First-principles data

formula & case & theory & remark & maximum protrusion of film oxygen beyond the film's outermost cations [angstrom] \\
\hline
polar Pca2_1 ZrO₂(001) slab between the (110) faces of two molybdenum electrodes shorted together & 8 cation planes thick, bcc Mo strained to fit the film, abrupt single-domain model, polarization counted from cubic fluorite, with 1/2 O removed and 1/2 N added for each outermost cation at its top interface, polarized toward the top interface, at the interface that the polarization points toward & r2SCAN+rVV10 & not checked against measurements; the film reconstructed here & 0.92 \\